DFT results

[transition-state theory with Eckart tunneling on ωB97M-V//ωB97X-D3(BJ)] the gas-phase reaction MoOF4 + SiH(OSiH3)3 → MoH(OSi(OSiH3)3)F4, second reactant: a molecular model of a hydride; surface modeled: silica (remark: not checked against measurements): common logarithm of the limiting high-pressure reaction probability per collision at 100 °C = -23.0, common logarithm of the limiting high-pressure reaction probability per collision at 200 °C = -19.4, common logarithm of the limiting high-pressure reaction probability per collision at 300 °C = -17.0, common logarithm of the limiting high-pressure reaction probability per collision at 400 °C = -15.4